First-principles data

## near-interface oxygen vacancy in a-SiO$_2$/a-InGaZnO$_4$, 1.3 Å into the amorphous InGaZnO4 from interface 1, at a site bonded to 1 Ga + 2 In
DFT (r2SCAN) results
remark: one site in one model; one charge is only metastable; the glass itself may hold the carrier; not converged with the cell's size; a lower structure may be missing; the same calculation in HSE06 missed its lab check
thermodynamic charge-state transition energy (+2/0) measured from the valence band top of amorphous InGaZnO$_4$: 1.86 eV